GGA-PBEsol predicts that Ge1 Mo1 Si5 Ti2 in Cm has a volume of 14.0 A^3/atom.